{"formula": "free-standing (-111) slab of monoclinic (P21/c) ZrO2 with 6 cation layers", "case": "2 × H2O on each surface, 2 Al replacing Zr with 1 O vacancy per 44 Å², dopants in the midplane layers", "xc": "r2SCAN+rVV10", "remark": "not checked against measurements", "average effective coordination number of Al": 4.65, "average bond length around aluminum [Å]": 1.858, "average Bader effective charge of Al [e]": 2.50, "nearest-neighbor Al–Al distance [Å]": 3.27, "minimum distance between Al and the oxygen vacancy [Å]": 2.20, "bond-vector change averaged over bonds far from the dopants [Å]": 0.07}